{"compound": "HfZrTiSe4S2", "space_group": "Cm", "method": "rev-vdW-DF2", "remark": "doubtful: it includes the strain energy of another functional's geometry", "energy of mixing from HfZrTiS6 and HfZrTiSe6 in the Cm structure [meV/atom]": -4.642}
{"compound": "RbK4CuSb2", "space_group": "R-3m", "method": "HSE06 hybrid DFT", "volume [Å³ per atom]": 37}
{"compound": "Mg2ClI3", "space_group": "Pm", "method": "rVV10", "highest zone-centre vibration of the computed cell [cm⁻¹]": 267.8}
{"compound": "Hf4RhIn", "space_group": "P4/mmm", "method": "r2SCAN meta-GGA", "lattice constant a [Å]": 3.251, "lattice constant c [Å]": 11.57, "density [g/cm³]": 12.65, "mean distance to the nearest neighbour [Å]": 2.956}
{"compound": "TaV2S6", "space_group": "R-3", "method": "HSE06 hybrid DFT", "calculated band gap [eV]": 0.0}
{"compound": "Cu2BrI", "space_group": "P4_2cm", "method": "r2SCAN+D3(BJ)", "calculated band gap [eV]": 2.3}
{"compound": "YSc2Al2N5", "space_group": "Cm", "method": "DFT-LDA", "hole mass (harmonic mean over directions) [m_e]": 0.434}
{"compound": "CaPbCdO2ICl", "space_group": "Cm", "method": "r2SCAN meta-GGA", "hole mass (harmonic mean over directions) [m_e]": 1.240, "highest zone-centre vibration of the computed cell [cm⁻¹]": 496.6, "energy of mixing from CaPbCdO2Cl2 and CaPbCdO2I2 in the Cm structure [meV/atom]": -2.405}
{"compound": "L21 LuAu2In", "method": "r2SCAN+SOC", "density of states within about 0.2 eV of the Fermi level [states/eV per atom]": 0.370, "mean Fermi velocity [10⁵ m/s]": 9.121}
{"compound": "Ti2ZrVGe2", "space_group": "P-4m2", "system": "-1.5% biaxial strain in the (001) plane, other dimensions held", "method": "HSE06 hybrid DFT", "calculated band gap [eV]": 0.0}
{"compound": "AgRuAu2", "space_group": "I-4m2", "method": "DFT (PBEsol)", "formation energy [eV per atom]": 0.4}
{"compound": "Li2Ga2S3Se", "space_group": "C2", "method": "SevenNet-0 (machine-learned potential)", "remark": "without LO-TO splitting", "highest zone-center phonon frequency [cm⁻¹]": 319}
{"compound": "Ba4SiP", "space_group": "P4/mmm", "method": "DFT (PBEsol)", "volume [Å³ per atom]": 38}
{"compound": "Ru3Cu2Ag", "space_group": "P3m1", "method": "MACE-MPA-0 (machine-learned potential)", "volume [Å³ per atom]": 14}
{"compound": "K2TeCl4I2", "space_group": "I4/m", "method": "DFT (PBEsol)", "static dielectric constant": 9}
{"compound": "ZrNbGe2Sb2", "space_group": "P4mm", "system": "(001) biaxial strain, ε = -3%", "method": "MACE-MPA-0 (machine-learned potential)", "remark": "without LO-TO splitting", "highest zone-center phonon frequency [cm⁻¹]": 253}